{"formula": "HfFe2Ge", "sg": "Fm-3m, No. 225", "xc": "r2SCAN", "remark": "doubtful", "electron band mass [m₀]": 1.33}
{"formula": "GaSO3H", "sg": "P-1, No. 2", "xc": "LMBJ", "electron band mass [m₀]": 1.20}
{"formula": "Ca3GeN3", "sg": "R-3, No. 148", "xc": "LDA", "electron band mass [m₀]": 0.95}
{"formula": "HfZrS3Se", "sg": "C2/m, No. 12", "xc": "HSEsol", "electron band mass [m₀]": 0.56}
{"formula": "ScGa2AlN4", "sg": "Ama2, No. 40", "xc": "PBEsol", "electron band mass [m₀]": 0.42}
{"formula": "Mg2Cd3S2Se3", "sg": "Cm, No. 8", "xc": "PBEsol", "electron band mass [m₀]": 0.14}
{"formula": "Ba3Pb5Si4O16", "sg": "Pm", "xc": "r2SCAN", "electron band mass [m₀]": 1.11}
{"formula": "ZrTi2Sn2S10", "sg": "C2/m, No. 12", "case": "isolated sheet, 1 layer", "xc": "LDA", "electron band mass [m₀]": 0.64}
{"formula": "Mg3Al2SiO8", "sg": "Cm, No. 8", "xc": "PBEsol", "electron band mass [m₀]": 0.35}
{"formula": "Mg3HgO2S2", "sg": "C2", "xc": "r2SCAN", "electron band mass [m₀]": 0.26}
{"formula": "SbTeCl", "sg": "P3m1, No. 156", "case": "isolated sheet, 2 layers", "xc": "LDA+SOC", "electron band mass [m₀]": 0.18}
{"formula": "Ca3SnPb2Hg3O6Cl6", "sg": "Cm, No. 8", "xc": "r2SCAN", "electron band mass [m₀]": 0.77}
{"formula": "C3NH5Br", "sg": "P-1", "case": "sheet, 2 layers", "xc": "r2SCAN+D3(BJ)", "remark": "doubtful", "electron band mass [m₀]": 2.87}
{"formula": "CaSn2Se3", "sg": "C2/m, No. 12", "xc": "HSE06", "remark": "doubtful", "electron band mass [m₀]": 0.18}
{"formula": "Ag2CdGeSe3Te", "sg": "Cm, No. 8", "xc": "HSE06", "electron band mass [m₀]": 0.09}
{"formula": "Na8Mo2N4S3O", "sg": "P1", "xc": "r2SCAN", "remark": "doubtful", "electron band mass [m₀]": 3.02}
{"formula": "MgGa2S2Se2", "sg": "P1, No. 1", "xc": "PBEsol", "electron band mass [m₀]": 0.21}
{"formula": "SrNiH6", "sg": "R-3m, No. 166", "xc": "r2SCAN+rVV10", "electron band mass [m₀]": 0.44}
{"formula": "Al2SSe2", "sg": "Imm2, No. 44", "xc": "LDA", "electron band mass [m₀]": 0.22}
{"formula": "Ca2Al2SiGeO8F2", "sg": "C2", "xc": "optB86b-vdW", "electron band mass [m₀]": 0.48}
{"formula": "ordered Sr0.75Ca0.25Se", "sg": "Pm-3m, No. 221", "xc": "r2SCAN", "electron band mass [m₀]": 0.40}
{"formula": "ZrCl4", "sg": "P2/c, No. 13", "xc": "rev-vdW-DF2", "remark": "doubtful", "electron band mass [m₀]": 2.98}
{"formula": "Sc2CF2", "sg": "P-3m1, No. 164", "xc": "rVV10", "electron band mass [m₀]": 0.63}
{"formula": "SrAl2S4", "sg": "I422, No. 97", "xc": "SCAN", "electron band mass [m₀]": 0.58}